First-principles data

crystal; space group; case; method; remark; result; measured
baddeleyite-type titanium dioxide; P2_1/c; -; r2SCAN meta-GGA; doubtful; orientationally averaged effective hole mass (harmonic average) 2.210 m₀; TiO2 (anatase, I41/amd): hole mass = 0.8 m_e
C7H4NiO2S7; C2/c; at a pressure of 1 GPa; r2SCAN+D3(BJ); doubtful; orientationally averaged effective hole mass (harmonic average) 5.186 m₀; -
Ba2CuInO3S; P4/nmm; -; r2SCAN meta-GGA; -; "orientationally averaged effective hole mass (harmonic average) 1.064 m₀; median energy of optical excitations 6.801 eV"; -
Cd3Zn2SSe4; R3m; -; r2SCAN meta-GGA; -; orientationally averaged effective hole mass (harmonic average) 0.340 m₀; -
Cs2KHfOF5; I4mm; -; MS2; doubtful; orientationally averaged effective hole mass (harmonic average) 3.952 m₀; -
NaAgCrO4; I-4; -; DFT (PBEsol); doubtful; orientationally averaged effective hole mass (harmonic average) 7.740 m₀; -
aluminum selenide; I4_1md; -; r2SCAN+D3(BJ); -; orientationally averaged effective hole mass (harmonic average) 0.590 m₀; -
FrRb2TaTe4; P-42m; P222-ordered, unlike-pair fraction 67%; optPBE-vdW; -; orientationally averaged effective hole mass (harmonic average) 1.018 m₀; -
Rb2LiAsF6; Fm-3m; -3.6% uniaxial strain along [001]; DFT (PBEsol); -; "orientationally averaged effective hole mass (harmonic average) 2.277 m₀; energy difference ΔE with respect to the unstrained lattice 2.248 meV atom⁻¹; uniaxial stress (+ tensile, − compressive) -1.469 GPa"; -
Mg3SSe2; Immm; -; TPSS; doubtful; orientationally averaged effective hole mass (harmonic average) 0.746 m₀; -
PbCdS2; P3m1; -; DFT (PBEsol); doubtful; orientationally averaged effective hole mass (harmonic average) 0.730 m₀; -
C6H4N2Se; P2_1/c; -; DFT-LDA; doubtful; orientationally averaged effective hole mass (harmonic average) 3.658 m₀; -
rhombohedral bismuth telluride; -; [0001] axis strained uniaxially by +0.8%; rVV10; doubtful: the gap is so narrow that the bands may be inverted; orientationally averaged effective hole mass (harmonic average) 0.096 m₀; unstrained Bi2Te3 (R-3m): hole mass = 0.21 m_e (300 K)
hexagonal tungsten trioxide; P6/mmm; biaxial ε_∥ = +1%, (11-20) plane; HSE06 hybrid DFT; doubtful; orientationally averaged effective hole mass (harmonic average) 1.788 m₀; -
MgLa2SiO6; R-3; -2.4% biaxial strain in the (0001) plane; r2SCAN meta-GGA; doubtful; orientationally averaged effective hole mass (harmonic average) 1.739 m₀; -
Rb2CaSe2O8; R-3m; -; TASK; doubtful; orientationally averaged effective hole mass (harmonic average) 7.035 m₀; -